Simulation summary

formula & symmetry & case & theory & remark & result \\
\hline
diamond-cubic Ge & Fd-3m & Bi on Ge's site next to Si on Ge's site, at the measured lattice, charge +1, C3v symmetry & PBEsol & - & average Si–Ge bond length (3 bonds of the defect Si, 64-site supercell, single k-point) 2.389 Å \\
ferroelectric LiTaO3 & R3c & Ag on Li's site & r2SCAN & - & Bader charge of the Ag atom in charge state +4 1.55 e; Bader charge of the Ag atom in charge state +3 1.39 e; Bader charge of the Ag atom in charge state +2 1.23 e; Bader charge of the Ag atom in charge state +1 1.01 e; Bader charge of the Ag atom in charge state 0 0.68 e \\
hafnium & P6$_{3}$/mmc, hexagonal & one carbon atom captured by a single vacancy, C in 6-fold Hf coordination & r2SCAN & rough, from a coarse k-mesh & trace of the relaxation volume tensor -1.1 Å3 \\
Si(100)-(2×1), with one Br on each dimer atom & - & Al atom (in C2H6Al; bonded to 2 C, and to Br of the surface) of reacted AlMe3 (split into C2H6AlBr (with Br from the slab, with no bond to the surface) and CH3 (on Si)), coverage 0.85 per nm² & HSE06 ΔSCF on r2SCAN+rVV10 geometries & not checked against measurements; other products may be lower & binding-energy shift ΔE$_{B}$ of the Al 2p3/2 level relative to Al with 3 C neighbors in gaseous Me3Al -0.13 eV \\
monoclinic zirconia & P2$_{1}$/c, monoclinic & tantalum–strontium defect pair ($\mathrm{Ta_{Zr}}$–$\mathrm{Sr_{Zr}}$), charge -2, spin 1/2, about C1 symmetry, nucleus: Sr with 7 O at 2.29 to 2.48 Å, part of the defect, 3.36 Å from the atom with the most spin & HSE06 & the isotropic part lacks core polarization & ⁸⁷Sr principal hyperfine coupling constant of smallest magnitude 0.02 MHz; intermediate-magnitude principal value of the ⁸⁷Sr hyperfine tensor 0.04 MHz; strontium-87 hyperfine tensor eigenvalue with the largest absolute value -0.32 MHz \\
Ta6 cluster adsorbed on monolayer MoSe$_{2}$ & - & unreacted on the surface & rev-vdW-DF2 & the same calculation in r2SCAN+rVV10 missed its lab check; rests on an intact structure that is metastable against reacting with the surface; the flat form isn't level & energy of the non-flat (heaped or upright) geometry referenced to the flat-lying geometry -3.95 eV \\
the reactant complex of the gas-phase addition Mo((CH3)3CN)2(N(CH3)2)2 + N2H4 → Mo((CH3)3CNH)((CH3)3CN)(N(CH3)2)2(NH2NH) & - & singlet & ωB97X-D3(BJ) & - & entropy with respect to the infinitely separated reactants (298 K, 1 bar) -164.2 J/(mol K); q$_{Hirshfeld}$ (first reactant fragment) 0.05 e \\
zincblende boron nitride & - & silicon–carbon defect pair ($\mathrm{Si_{B}}$–$\mathrm{C_{N}}$), charge +1, spin 1/2, about C3v symmetry, nucleus: Si with 3 N at 1.69 Å and 1 C at 1.74 Å, part of the defect, 1.74 Å from the atom with the most spin & DD-PBE0 on HSE06 geometries & probably depends on the cell's size; the isotropic part lacks core polarization & ²⁹Si a$_{iso}$ -68.4 MHz; anisotropic HF interaction constant b for ²⁹Si (defined by A∥ = a + 2b) -17.6 MHz \\
aluminum nitride & - & silicon–hafnium defect pair ($\mathrm{Si_{Al}}$–$\mathrm{Hf_{Al}}$), global-minimum configuration found for each charge state & HSE06 & not checked against measurements & ε(+1/0) − E$_{VBM}$ at ΔV/V = -1.5% (hydrostatic) 4.681 eV; ε(+1/0) − E$_{VBM}$ at ΔV/V = +1.5% (hydrostatic) 4.584 eV; ε(+1/0) − E$_{VBM}$ at -2% biaxial (001) strain 4.694 eV; ε(+1/0) − E$_{VBM}$ at +2% biaxial (001) strain 4.508 eV; (+1/0) charge transition level above the VBM at -1% strain under uniaxial stress along [100], most favorable defect orientation 4.646 eV; (+1/0) charge transition level above the VBM at +1% strain under uniaxial stress along [100], most favorable defect orientation 4.624 eV \\
ZrB2 & P6/mmm & dissolved Au, rich limits set by the pure elements or spontaneous vacancies, ignoring other compounds & RPBE on r2SCAN geometries & not checked against measurements; may not be converged with the cell's size; this route is in doubt & activation energy for interstitial diffusion at equilibrium under Zr-rich conditions, referenced to the most stable site 10.06 eV; activation energy for interstitial diffusion at equilibrium under B-rich conditions, referenced to the most stable site 9.98 eV \\
V_Si near the SiO$_{2}$/Si(001) interface, model 2 & - & at a depth of 2.7 Å in the Si from interface 1 & HISS & one site in one model; shallow levels aren't counted; includes a wider rearrangement of the stack & most stable defect charge state with the Fermi energy at the top of the silicon valence band 1 e; charge state of lowest formation energy at the Si conduction band minimum -1 e \\
amorphous In-Ga-Zn-O (In:Ga:Zn = 10:1:1) & - & O atom (of those within 4 Å) whose 1s level changes most at an O vacancy holding one H (charge +1) & r2SCAN ΔSCF & not checked against measurements; a learned potential made the glass; without the cell's charged background, about 0.2 eV higher per unit of positive charge; some sites aren't minima in HSE06 & ΔE$_{B}$(O 1s) relative to the O average in the defect-free film (mean of 21 sites) 0.25 eV; O 1s core-level binding energy shift relative to the O average in the defect-free film (minimum over 21 sites) -0.46 eV; O 1s core-level binding energy shift relative to the O average in the defect-free film (maximum over 21 sites) 0.87 eV; average O 1s chemical shift for oxygen bonded to 3 In (7 sites, relative to the mean oxygen binding energy in the defect-free film) -0.01 eV; average O 1s chemical shift for oxygen bonded to 4 In (4 sites, relative to the mean oxygen binding energy in the defect-free film) 0.20 eV \\
Si$_{0.5}$Ge$_{0.5}$(100)(2×1) with one H at each end of every dimer, after taking up 2.4 × 10¹⁴ HCl/cm² & - & recoil ejection of GeH2 from the surface, single trajectory, recoil energy 6.415 eV, whole GeH$_{2}$ group kicked along the outward surface normal, 2 Ge–Si bonds to the surface, group's Ge atom 3.18 Å below the topmost atom, 1.22 nm² cell, 0 K & r2SCAN molecular dynamics & - & potential energy gain after 13.99 fs 0.87 eV; potential energy gain after 27.19 fs 2.11 eV; potential energy gain after 44.79 fs 3.56 eV; potential energy gain after 71.19 fs 5.01 eV; potential energy gain after 118.8 fs 5.47 eV; potential energy gain after 176.91 fs 4.92 eV \\
4H-silicon carbide & - & sulfur–magnesium defect pair ($\mathrm{S_{C}}$–$\mathrm{Mg_{Si}}$), 4H polytype, charge +1, C3v symmetry, local vibrational mode: the 2nd highest of 2, mostly of atoms other than the defect's Mg, in a phonon gap & RPBE at r2SCAN's lattice & its lab check passed, but had no case like this & harmonic vibrational frequency (96-site supercell, single k-point) 661 cm⁻¹ \\
thermal ALD of Rh on Rh(111) from RhH(PF3)4, then CH3CH(CH3)OH & - & doses: 10 Pa for 2 s then 100 Pa for 10 s, with 5 s purges & a mean-field microkinetic model on r2SCAN+rVV10//rev-vdW-DF2 (worse than guessing on published processes) & this model missed its lab check; the slab's lower magnetic state isn't used; no growth of Rh, with solid Rh2P favoured; that may be false, as this functional puts deposition too far uphill; the precursor alone deposits more if its residues can form a compound & net Rh GPC at 300 °C 0.053 atoms/nm² \\
the intermediate in the aqueous cleavage of the Ge-O bond of GeH2(SiH3)-OH (a cluster model of SiGe) by water & - & 3 further explicit waters, in pure water, associative path; at this point: adduct & B3LYP-D4/C-PCM & - & d(Ge–O) for the bond to the leaving group 2.160 Å \\